At the MACE-MPA-0 (machine-learned potential) level, ordered Hg0.5Mg0.5Se (space group #156) shows an average volume per atom of 29.1 Å³/atom. At the LDA level, a neutral Nb-on-Mo antisite (NbMo) in NbMoS4 (space group #187) (24 atoms/cell) (remark: doubtful) shows a density of states N(E) averaged over approximately EF ± 0.4 eV of 0.486 states/eV per atom. At the HSE06@PBE level, the (110) surface of Ca3BN3 (space group P4/mmm) (7.6 Å film) shows a calculated band gap of 1.86 eV. At the SevenNet-0+D3(BJ) (machine-learned potential) level, In3Ga2Sb5 (space group C2) shows a B0 of 42 GPa.